Simulation summary

TiV2Mo [F-43m, cubic] / PBE / density ρ 6.89 g/cm3 / energy relative to competing phases 57 meV/atom / atomization energy per atom 5.59 eV per atom / electronic DOS g(E_F) 1.49 per eV per atom